Q: What does r²SCAN on HSE06 geometries give for $\mathrm{Sn_{Hf}}$ in monoclinic HfO$_{2}$ (charge -1, spin 1/2, about C1 symmetry, nucleus: O with 3 Hf at 2.11 to 2.18 Å, 2.51 Å from the atom with the most spin) (remark: this charge is never the stable one)?
A: The quadrupolar coupling constant χ of oxygen-17 is 1.05 MHz and the net spin within the atom's Voronoi cell is 0.050 electrons.

Task: estimate the DD-PBE0 on HSE06 geometries result for $\mathrm{Ga_{Si}}$ in α-quartz SiO$_{2}$ [P3$_{2}$21, no. 154] (charge +1, spin 1, about C1 symmetry, nucleus: O with 2 Si at 1.59 to 1.64 Å, 2.48 Å from the atom with the most spin) (remark: HSE06, which gave the structure, may spread the hole too far; the sign means little, as η is near 1).
Answer: quadrupolar coupling constant χ of oxygen-17 -5.33 MHz